Calculated properties

Sn5S2SeTe2 (C2/m) was studied in WC (remark: doubtful: it includes the strain energy of another functional's geometry), where its formation enthalpy equals -0.41 eV per atom.

Y2MnCo2 (Immm) was studied in DFT-LDA (remark: doubtful: it includes the strain energy of another functional's geometry), where its formation enthalpy equals -0.12 eV per atom.

Within HSE, Mg₃Zn₃S₄Te₂ (P3m1) is found to have a formation enthalpy of -1.00 eV per atom.

Within PET-MAD-S 1.6 (machine-learned potential), Cs₃KGaI₅ (P1) is found to have a formation enthalpy of -1.56 eV per atom.